Calculated properties

crystal, system, theory, remark, result
(001) slab in vacuum with 2 cation layers cleaved from bulk α-PbO2-type TiO2 (space group Pbcn), "Miller indices referred to a 4.5 × 5.5 × 4.9 Å cell, clean surface", r2SCAN+rVV10, "not checked against measurements; the film left that phase as it relaxed, and what it became depends on the search", "surface excess energy per unit area relative to the parent crystal, averaged over both sides 1.168 J m⁻²"
"free-standing HfO2 slab (parent phase: polar orthorhombic Pca21, orientation: (101), cation layers: 8)", "polar c axis, coverage of 3 HCl per 36 Å² on each face", LDA on r2SCAN+rVV10 geometries, not checked against measurements; includes the effect of the field from its faces' net charge; it may have no barrier to the lower form; only metastable, "surface excess energy per unit area relative to the parent crystal and gaseous HCl at 0 K, averaged over both sides -0.140 J m⁻²; E_form from bulk monoclinic P21/c and free molecular HCl at 0 K 8.9 meV per cation"